1. tetragonal CGe3 (P-4m2): DFT (LDA) (remark: doubtful) density of states within about 0.2 eV of the Fermi energy 0.108 states/eV per atom
2. trigonal O4SSeZn6 (P-3m1): PBE+D3(BJ) ΔH_f -0.91 eV per atom
3. rhombohedral InO3Sc (R32), 8 GPa: DFT-PBEsol unit-cell edge length a 5.351 Å, c-axis lattice parameter 14.17 Å, crystal density 5.892 g/cm3, average distance from each atom to its closest neighbor 2.067 Å, mean distance between the indium site and the 6 closest atoms 2.167 Å
4. orthorhombic MgPbS2 (Pmmn), uniaxial strain ε = +2% along [100]: DFT-PBEsol (remark: without LO-TO splitting) top zone-centre optical mode 266 cm-1
5. Zn4S3Se (P3m1), +2% biaxial strain in the (0001) plane, other dimensions held: PET-OMat-S (machine-learned potential) E_strain 7.885 meV per atom, mean in-plane stress (negative in compression) 2.872 GPa
6. tetragonal Ba2O6RuTi (P4/mmm): PET-OMat-S (machine-learned potential) volume per atom 13.2 Å³/atom
7. Ti4CN3 (C2/m): DFT-PBEsol volume per atom 9.4 Å³/atom
8. trigonal FeMnNiPd (P3m1): MACE-MPA-0 (machine-learned potential) volume per atom 12.5 Å³/atom